crystal  space group  functional  remark  result
Pb5Bi2Se2S6  P-3m1, trigonal  r2SCAN+rVV10  -  Pb 6s PDOS per atom integrated over occupied states 1.9; lead 6s band centre (filled states only, valence band top at zero) -7.33 eV; Pb 6p PDOS per atom integrated over occupied states 1.5; Bi 6s PDOS per atom integrated over occupied states 2.0; bismuth 6s band centre (filled states only, valence band top at zero) -10.56 eV; Bi 6p PDOS per atom integrated over occupied states 2.3
Y5Ir2  C2/c, monoclinic  r²SCAN  metallic, and in good metals electrons carry most of the heat  K/μ 3.00; compressional wave velocity 3.71 km s⁻¹; shear-wave speed cs 1.78 km s⁻¹; Debye velocity 2.00 km s⁻¹; T_Debye 200 K; lower limit of lattice thermal conductivity 0.46 W/m-K
Rb3PaF8  I4/mmm  r²SCAN  -  m* of holes parallel to the (001) plane 24 mₑ
Li2B2Se5  C2/c, monoclinic  r²SCAN  -  shortest B–Se distance 2.05 Å; shortest Li–Se distance 2.57 Å
RbHgAsCl6  P312  r2SCAN+rVV10  -  average volume of rubidium atoms by Bader partitioning 28.9 Å³; average volume of mercury atoms by Bader partitioning 19.8 Å³; average volume of arsenic atoms by Bader partitioning 14.1 Å³; average volume of chlorine atoms by Bader partitioning 32.7 Å³
Sc4InN2S  P-6m2, hexagonal  r²SCAN  -  perceptual lightness L* 69; colour parameter a* 1; CIE 1976 b* coordinate 3; colour coordinate C* (CIELAB) 3
Sr2MnTaO6  C2/m, monoclinic  r2SCAN+U  -  electron effective mass for density of states calculations 2.3 mₑ; Nc at 300 K 8.9e+19 cm^-3; CB1–CB2 separation within the CBM spin channel 1.40 eV; effective hole mass 0.80 mₑ; density-of-states mass md* for holes 1.8 mₑ; effective density of states at the valence band edge at 300 K 6.3e+19 cm^-3
HfZrTiNi2Pd2As4  Pm, monoclinic  r²SCAN  -  Hf 5d PDOS per atom integrated over occupied states 3.2; band center ε_5d − EF of occupied Hf states -3.29 eV; Zr 4d PDOS per atom integrated over occupied states 3.0; band center ε_4d − EF of occupied Zr states -3.05 eV; Ti 3d PDOS per atom integrated over occupied states 3.0; band center ε_3d − EF of occupied Ti states -2.33 eV